(101) surface of α-cristobalite SiO2 with 4.9 Q³ silanols/nm², band of the antisymmetric deformation of CH3 bonded to C (2 modes per cell) at the reacting site after the step O-H* + Hf(MeCp)2Me(OMe) → O-Hf(MeCp)Me(OMe)* + MeCpH, 1.6 nm² cell
functional: rev-vdW-DF2
remark: not checked against measurements; the product may have lower forms
IR intensity per cell with the field normal to the surface: 7.2 km/mol